r²SCAN run on tetragonal Pd₄Pt₄Sb in I4/mmm, No. 139 finished: ħω_p (intraband, unscreened) = 5.09 eV, minimum principal-axis bare plasma energy ħω_p,min = 4.91 eV, lowest plasmon frequency = 23.63 eV, −Re(ε)/Im(ε) at a wavelength of 633 nm = 0.53, solar absorptance α_s (opaque) = 29 %, luminous transmittance of a 10 nm thick film = 20 %
r²SCAN run on tetragonal Sr₂ThF₈ in I4/mmm, No. 139 finished: energy above hull (E_hull) = 63 meV per atom, atomisation energy per atom = 5.80 eV/atom, mass per unit volume = 4.79 g/cc, formation energy E_f calculated with spin–orbit coupling (SOC) = -4.299 eV/atom
HSE run on tetragonal BaRuGaP in P4/nmm, No. 129 finished: calculated band gap E_g = 0.00 eV
r²SCAN+rVV10 shifted to the HSE06 gap run on tetragonal Tl₄RhSbCl₁₂ in P4/mmm, No. 123 finished: refractive index extrapolated to infinite wavelength = 2.11, high-frequency dielectric constant = 4.44, refractive index at 589 nm = 2.06, birefringence in the long-wavelength limit = 0.037, birefringence at 589 nm = 0.631, energy at which direct absorption first reaches 1 per micrometre = 1.88 eV